| Compound | Symmetry | System | Method | Remark | Energy of substitution [eV] |
|---|---|---|---|---|---|
| Hf3Te2 | I4/mmm | Mo substituting for Hf (13-fold site), 1 in 15 | r2SCAN+rVV10 | - | 1.45 |
| hexagonal copper(I) phosphide | - | silicon substituting for phosphorus (SiP), 1 of 6 replaced | DFT (PBEsol) | - | -0.23 |
| Ti2Pd2InSb | Fdd2 | Cd substituting for In, 1 in 4 | MACE-MPA-0 (machine-learned potential) | - | 0.74 |
| Sb4Te3 | R-3m | Hf substituting for Sb (6-fold site), 1 in 16 | rev-vdW-DF2 | doubtful: it includes the strain energy of another functional's geometry | -1.03 |